At the RPBE level, Ag diffusion along the coincidence interface of Ir(111) with Ti-terminated TiN(111) (matched at 16:13 surface cells, rotated by 13.9°, TiN strained by 0.8% and 0.8%) (remark: the same calculation in r2SCAN missed its lab check; an idealized interface; metastable, as the host can rebuild around the defect) shows a relative energy of the substitutional Ag–vacancy pair on Ir sites, referenced to the most stable Ag state there of 1.12 eV.